First-principles data

| Crystal | Symmetry | Case | Theory | Remark | Highest phonon wavenumber at q = 0 (without LO–TO splitting) [cm⁻¹] |
|---|---|---|---|---|---|
| Nb7Ge | Pm-3 | - | PET-OMat-S (machine-learned potential) | without LO-TO splitting | 265 |
| ReFeB2 | Amm2 | - | GGA-PBEsol | without LO-TO splitting | 751 |
| In3Al2GaSb6 | P31m | +1.5% equibiaxial strain in (0001), other strain components zero | SevenNet-0 (machine-learned potential) | without LO-TO splitting | 261 |
| AuAgCl6 | P312 | - | r²SCAN | without LO-TO splitting | 304 |